Computed values

monoclinic Ti3W5 (C2/m), neutral Ti(W) (next to 2 Ti and 6 W), 24 atoms per supercell by DFT-PBEsol -> density of electronic states g(E) within roughly 0.4 eV on either side of the Fermi level 1.048 states/eV per atom
tetragonal MnNi2Ga3 (P4/mmm), (110) surface, d_slab = 3.9 Å by DFT-PBEsol -> work function φ 4.58 eV